Calculated properties

According to hybrid DFT (HSE06), TaGaSeCl4 in C2 (-2% uniaxial strain along [100]) has a calculated electronic band gap of 2.46 eV.
According to DD-PBE0, BaSrScAsO6 in F-43m has a calculated electronic band gap of 5.51 eV.
According to DFT (r2SCAN), K2AsOF5 in I4mm has a calculated electronic band gap of 4.30 eV.
According to AK13, sodium beryllium nitride (NaBeN) in P63/mmc has a calculated electronic band gap of 3.18 eV.